Calculated properties

With r2SCAN+D3(BJ), we obtain for silicon-site germanium in cubic BaSi2 (1 of 32 replaced) an energy of substitution of -0.19 eV.
With DFT-LDA, we obtain for Zn substituting for Se (site 2 of 2) in γ-GaSe in R3m (1 in 14) (remark: doubtful: it includes the strain energy of another functional's geometry) an energy of substitution of 3.53 eV.
With SevenNet-l3i5 (machine-learned potential), we obtain for P substituting for Se in AgIn5S4Se4 in P-42m (1 in 8) an energy of substitution of 1.51 eV.
Calculations on tellurium-site bromine (site 2 of 3) in Zn2SeTe in Cm (1 of 9 replaced) with r2SCAN+D3(BJ)-ATM (remark: doubtful) yield an energy of substitution of 0.92 eV.
With DFT (PBEsol), we obtain for aluminum-site gallium in LaZn2Al2 in I4/mmm (1 of 10 replaced) an energy of substitution of -0.12 eV.
Calculations on phosphorus-site arsenic (site 2 of 2) in LiTiP2O7 in P21 (1 of 8 replaced) with HSE06 hybrid DFT (remark: doubtful: it includes the strain energy of another functional's geometry) yield an energy of substitution of 4.43 eV.
Calculations on niobium-site manganese (7-fold site) in Nb5Te4 in I4/m (1 of 15 replaced) with HSE06 hybrid DFT yield an energy of substitution of 0.26 eV.
Calculations on sulfur-site phosphorus (site 3 of 4) in Pb7SnS8 in P4/mmm (1 of 16 replaced) with r2SCAN meta-GGA (remark: doubtful) yield an energy of substitution of 1.88 eV.
With r2SCAN+rVV10, we obtain for Ca substituting for Na in NaCrF6 in Fm-3m (1 in 4) (remark: doubtful: the run may have ended in a false, metastable or unconverged electronic or spin state) an energy of substitution of -5.92 eV.
Calculations on arsenic-site selenium (site 1 of 2) in Cd2Sn2As3Sb in C2 (1 of 12 replaced) with DFT (PBEsol) (remark: doubtful) yield an energy of substitution of -0.27 eV.
With DFT (PBEsol), we obtain for tin-site antimony (next to 3 Ge and 1 Si) in Sn2Ge7Si7 in Pm (1 of 4 replaced) an energy of substitution of 0.37 eV.
With PET-OMat-S (machine-learned potential), we obtain for arsenic-site lead in TaAs in I41md (1 of 18 replaced) an energy of substitution of 3.25 eV.
With r2SCAN meta-GGA, we obtain for cobalt-site iron in Co2In3 in P-3m1 (1 of 12 replaced) (remark: doubtful: the cells may differ in a second way, such as a distortion that only some of them made, so their differences needn't come from the stated change) an energy of substitution of -0.51 eV.
Calculations on Hg substituting for Cd in CsMg2Cd2As3 in Pmmm (1 in 8) with r2SCAN meta-GGA yield an energy of substitution of 0.51 eV.
Calculations on scandium-site indium in Sc2MnS4 in I41/amd (1 of 8 replaced) with SevenNet-l3i5 (machine-learned potential) (remark: not the ground state) yield an energy of substitution of 3.53 eV.
With mBEEF, we obtain for Ni substituting for Ru in Mg3Ru2Ga3 in P-62m (1 in 6) (remark: doubtful: it includes the strain energy of another functional's geometry) an energy of substitution of 0.11 eV.
With BEEF-vdW, we obtain for indium-site tantalum in CsCl-type PdIn (1 of 16 replaced) an energy of substitution of 1.22 eV.
Calculations on oxygen-site phosphorus in SrRu2O6 in P-31m (1 of 18 replaced) with BEEF-vdW yield an energy of substitution of 2.04 eV.
Calculations on zinc-site copper in MnNi6Zn in P4/mmm (1 of 4 replaced) with r2SCAN meta-GGA yield an energy of substitution of 0.70 eV.
Calculations on cadmium-site tin in Ba2Cd in I4/mmm (1 of 9 replaced) with HSE06 hybrid DFT yield an energy of substitution of -0.98 eV.
With PET-OMAD-S (machine-learned potential), we obtain for In substituting for Sn in SnGe9Si2 in P-4m2 (1 in 4) an energy of substitution of 0.22 eV.
Calculations on tellurium-site bismuth (next to 1 Cd, 1 Pb and 4 Sn) in Pb2CdSnTe4 in P4mm (1 of 16 replaced) with DFT-LDA yield an energy of substitution of 0.92 eV.
Calculations on antimony-site tin in ScSbO4 in I41md (1 of 4 replaced) with PET-OMat-S (machine-learned potential) yield an energy of substitution of 1.07 eV.
With HSE06 hybrid DFT, we obtain for tellurium-site phosphorus (site 1 of 2) in Sc5BiTe4 in C2/m (1 of 12 replaced) an energy of substitution of -2.02 eV.
With MACE-MPA-0 (machine-learned potential), we obtain for nickel-site palladium (6-fold site) in La7Ni16 in Fmm2 (1 of 32 replaced) an energy of substitution of -0.64 eV.
With HSE06 hybrid DFT, we obtain for lead-site indium (site 3 of 3) in Pb3TiSn2O9 in P3m1 (1 of 6 replaced) (remark: doubtful: it includes the strain energy of another functional's geometry) an energy of substitution of 1.24 eV.
Calculations on tin-site bismuth in IrSn2 in Fm-3m (1 of 16 replaced) with optB88-vdW (remark: doubtful: it includes the strain energy of another functional's geometry) yield an energy of substitution of 0.50 eV.
Calculations on sulfur-site chlorine (site 5 of 6) in Zn7S6Te in P1 (1 of 12 replaced) with PET-OMat-S+D3(BJ) (machine-learned potential) yield an energy of substitution of 0.79 eV.
With HSE06 hybrid DFT, we obtain for gold-site vanadium in Au3Cu in Pm-3m (1 of 24 replaced) an energy of substitution of -0.34 eV.
With r2SCAN+rVV10, we obtain for manganese-site chromium in MnPtNi2N in P4/mmm (1 of 8 replaced) an energy of substitution of 0.53 eV.
With DFT (PBEsol), we obtain for Rh substituting for Ir in A15 V3Ir in Pm-3n (1 in 8) an energy of substitution of 0.66 eV.
Calculations on gallium-site zinc (site 3 of 6) in Ga6PAs5 in Pm (1 of 12 replaced) with SG4 (remark: doubtful) yield an energy of substitution of 0.70 eV.